First-principles data

With vdW-DF2, we obtain for the (1 0 1) surface of TiNb<sub>2</sub>Si<sub>2</sub> (#127) (film 9.2 angstroms in thickness) a computed bandgap of 0.0 eV.